## ScBi2S4Br (C2/m), S_{Br}^0 center, 48-atom cell
DFT-HSE06 results
average displacement of first-nearest-neighbor atoms away from the defect site: -0.025 Å
maximum host-atom displacement: 0.059 Å

## Fe3Co7Pd2 intermetallic (Pmmm), Pd_{Fe}^0 center (next to 8 Co and 4 Fe), 36-atom cell
DFT-r2SCAN results
average displacement of first-nearest-neighbor atoms away from the defect site: 0.016 Å
maximum host-atom displacement: 0.068 Å

## Ge8Si5C3 (Cm), Ge_{C}^0 center (site 1 of 3), 48-atom cell
DFT-r2SCAN results
average displacement of first-nearest-neighbor atoms away from the defect site: 0.318 Å
maximum host-atom displacement: 0.318 Å

## HfPtNiZn (F-43m), neutral Pt-on-Hf antisite, 32-atom cell
DFT-r2SCAN results
average displacement of first-nearest-neighbor atoms away from the defect site: -0.049 Å
maximum host-atom displacement: 0.092 Å

## Ca2Pt4Ga3Al intermetallic (P-4m2), V_{Pt}^0 center (site 3 of 3), 30-atom cell
DFT-r2SCAN results
average displacement of first-nearest-neighbor atoms away from the defect site: -0.026 Å
maximum host-atom displacement: 0.121 Å

## Ca2Rh3As (R-3m), neutral Rh vacancy, 24-atom cell
DFT-r2SCAN results
average displacement of first-nearest-neighbor atoms away from the defect site: 0.015 Å
maximum host-atom displacement: 0.084 Å

## Ba3Fe2InO9 (barium iron indium oxide) (P-3m1), V_{Fe}^0 center, 30-atom cell
DFT-r2SCAN results
average displacement of first-nearest-neighbor atoms away from the defect site: 0.244 Å
maximum host-atom displacement: 0.292 Å

## rhombohedral LaGaO3, V_{La}^0 center, 30-atom cell
DFT-r2SCAN results
average displacement of first-nearest-neighbor atoms away from the defect site: 0.137 Å
maximum host-atom displacement: 0.137 Å

## Ca2Pd6Sn intermetallic (P-3), V_{Pd}^0 center, 27-atom cell
DFT-r2SCAN results
average displacement of first-nearest-neighbor atoms away from the defect site: -0.030 Å
maximum host-atom displacement: 0.134 Å

## Zn3S2Te (R3m), V_{Te}^0 center, 24-atom cell
DFT-r2SCAN results
average displacement of first-nearest-neighbor atoms away from the defect site: -0.266 Å
maximum host-atom displacement: 0.600 Å

## Cd4Zn3S5Te2 (R3m), Te_{Zn}^0 center (site 2 of 3), 42-atom cell
DFT-r2SCAN results
average displacement of first-nearest-neighbor atoms away from the defect site: 0.347 Å
maximum host-atom displacement: 0.500 Å

## YSc4In3N8 (yttrium scandium indium nitride) (Pm), V_{Sc}^0 center (site 3 of 4), 32-atom cell
DFT-r2SCAN results
average displacement of first-nearest-neighbor atoms away from the defect site: 0.152 Å
maximum host-atom displacement: 0.185 Å

## Rb2ZnGe (rubidium zinc germanide) (Cmcm), V_{Ge}^0 center, 32-atom cell
DFT-r2SCAN results
average displacement of first-nearest-neighbor atoms away from the defect site: -0.132 Å
maximum host-atom displacement: 0.414 Å

## Zn2GeSiN4 (Pm), N_{Zn}^0 center (4-fold site), 32-atom cell
DFT-HSE06 results
average displacement of first-nearest-neighbor atoms away from the defect site: -0.064 Å
maximum host-atom displacement: 0.333 Å

## CaAg2Zn2 intermetallic (I4/mmm), V_{Ca}^0 center, 25-atom cell
DFT-r2SCAN results
average displacement of first-nearest-neighbor atoms away from the defect site: -0.014 Å
maximum host-atom displacement: 0.097 Å

## In2AsSb (Pmc21), In_{Sb}^0 center, 32-atom cell
DFT-r2SCAN results
average displacement of first-nearest-neighbor atoms away from the defect site: -0.019 Å
maximum host-atom displacement: 0.251 Å